DFT results

We ran hybrid DFT (HSE06) on chalcopyrite-type ZnGeP2 (temperature: 600) and found that its BTE-calculated κ_latt in the direction of easiest heat flow at 600 K (DFT-HSE06) is 18.71 W/(m·K), its orientation-averaged phonon thermal conductivity at 600 K excluding phonon-isotope scattering (BTE with the HSE06 hybrid functional) is 18.67 W/(m·K), its four-phonon scattering fraction for heat-carrying phonons at 600 K (BTE, HSE06) is 16.3 %, its phonon mean free path at which the normalized cumulative κL reaches 0.5 (BTE with HSE06, T = 600 K) is 217.9 nm, its κph(600 K) along a from HSE06 Boltzmann transport calculations is 17.77 W/(m·K) and its BTE-calculated LTC along the b axis at 600 K using HSE06 is 17.77 W/(m·K).

We ran DFT (r2SCAN) on orthorhombic Zr5Bi (Cmmm, #65) and found that its K0 is 94 GPa.

We ran DFT (r2SCAN) on eta-Ti4Zn2N and found that its ρ(300 K) for 8 nm × 8 nm wire (r2SCAN, SOC-corrected where applicable) is 201.1 μΩ·cm, its electron momentum relaxation time at 300 K (Drude model) is 12.3 fs, its ρph(77 K) from Ziman's formula (r2SCAN, with any SOC correction) is 18.78 μΩ·cm, its ħω_p (r²SCAN) is 1.55 eV, its temperature coefficient of the phonon-limited resistivity at 300 K (r2SCAN, with any spin-orbit correction) is 0.393 % per K and its resistivity anisotropy ρ_max/ρ_min (r2SCAN, with any spin-orbit correction) is 1.00.

We ran r²SCAN+rVV10 on orthorhombic Ba2RhAu (Amm2, #38) and found that its crystal density is 7.95 g cm⁻³, its energy relative to competing phases is 37 meV atom⁻¹, its cohesive energy (E_coh) is 3.94 eV atom⁻¹ and its total DOS at the Fermi energy is 0.21 per eV per atom.

When Cd(OH)2 (P-3m1) is calculated with DFT (r2SCAN), the optical permittivity ε_opt is 3.24.

We ran DFT (r2SCAN) on the (100) surface plane of triclinic MnFe4Ga (P-1, #2) and found that its specific surface energy is 2.00 J m⁻².

We ran Boltzmann equation in PET-MAD, on a structure that the potential relaxed and DFT didn't on monoclinic ZnV2O6 (C2/c, #15) (temperature: 300) and found that its average lattice thermal conductivity at 300 K from the Boltzmann transport equation with a machine-learned potential is 2.10 W/(m·K), its lattice thermal conductivity (LTC) along the highest-LTC direction, MLFF-based BTE, 300 K is 2.95 W/(m·K), its lattice contribution to the thermal conductivity at 300 K, minimized over direction (Boltzmann equation, ML interatomic potential) is 1.40 W/(m·K), its ratio of maximum to minimum directional lattice thermal conductivity at 300 K from the Boltzmann transport equation with a machine learning interatomic potential is 2.11, its Tr(κL)/3 of the isotope-pure crystal at 300 K from the phonon Boltzmann equation with an ML interatomic potential is 2.10 W/(m·K) and its MLIP-BTE average phonon linewidth normalized by frequency at 300 K is 5.82 %.

We ran r²SCAN+rVV10 on rhombohedral NaSn4Se8 (R-3m, #166) and found that its K0 is 24 GPa.

We ran DFT (r2SCAN) on orthorhombic Cs2AgNbSe4 (Fddd, #70) and found that its lattice thermal conductivity along the most conductive direction at 300 K (BTE, r2SCAN) is 0.55 W/(m·K).

We ran DFT (r2SCAN) on the (001) surface plane of orthorhombic TiCu3 (Pmmn, #59) and found that its specific surface energy is 1.93 J m⁻².

When orthorhombic YPtSi (Pnma, #62) is calculated with Meep, on r²SCAN, the wire grid polarizer contrast ratio at 248 nm is 33.7 dB and the wire grid polarizer transmission (248 nm) is 44 %.

We ran HSE06 with spin-orbit coupling on orthorhombic SiSe (Pnma, #62) and found that its Eg,dir − Eg (HSE06+SOC) is 0.41 eV and its HSE06 energy gap without minus with spin-orbit interaction is 0.01 eV.